Calculated properties

iron phosphate (FePO4) (space group #20) was studied in HSE (remark: not the ground state), where its cell length a equals 7.429 angstrom, its lattice parameter b equals 7.451 angstrom and its unit-cell parameter c equals 7.333 angstrom.
Substitutional Tl on the In site in Mn2InTaO6 (space group #146) (1 in every 4 substituted) was studied in r2SCAN+rVV10, where its net spin magnetization integrated over the cell equals 0.000 μ_B and its maximum atom-resolved spin moment equals 4.300 μ_B.
Neutral antisite Al on the Ga sublattice in CoGa2Al6 (space group #157) (54-site supercell, all Δμ = 0 relative to the elemental phases) was studied in rev-vdW-DF2 (remark: doubtful: it includes the strain energy of another functional's geometry), where its formation energy equals 0.20 eV.
Within r²SCAN, substitutional Ta on the Ti site in TiMo3 (space group #225) (1 in every 8 substituted) is found to have a cell length a of 6.301 angstrom, an average distance from the dopant site to its 8 nearest neighbors of 2.736 angstrom and an atomic volume change ΔΩ/Ω0 of 0.497 %.
Neutral antisite Sr on the Mg sublattice in ordered Sr0.25Ca0.75Mg (space group #123) (32-site supercell, all Δμ = 0 relative to the elemental phases) was studied in GGA-PBEsol, where its formation energy equals 0.64 eV.
Within HSE, Ti4In2C(001) (space group #141) (19.1 Å thick film) is found to have a theoretical band gap of 0.00 eV.
SrScAgSeTe2 (space group #63) was studied in r2SCAN+D3(BJ)-ATM, where its E_form equals -1.41 eV per atom.
Within rev-vdW-DF2, substitutional N on the O site (site 4 of 8) in CdZnGeO4 (space group #8) (12.5% N doping) is found to have a net spin magnetization integrated over the cell of 1 μ_B and a maximum atom-resolved spin moment of 0.422 μ_B.
Cd5ZnS4Te2 (space group #25) was studied in Stillinger-Weber (force field), where its elastic Debye temperature θD equals 275.4 K.
RaWF6(11-20) (space group #166) (3.8 Å thick film) was studied in r²SCAN, where its density of states N(E) averaged over approximately EF ± 0.2 eV equals 1.606 states/eV per atom.
Within r²SCAN, ordered Ba0.5Sr0.5Nb2O6 (space group #10) is found to have a theoretical density of 5.343 g/cm^3, a mean NN distance of 1.985 angstrom, a cell length a of 6.028 angstrom, a lattice parameter b of 3.874 angstrom, a unit-cell parameter c of 10.50 angstrom and a conventional unit cell angle β of 90.69 °.
Within r²SCAN, ordered Cd0.2Zn0.8S0.4Te0.6 (space group #160) is found to have a cell volume per atom of 26.1 Å3/atom.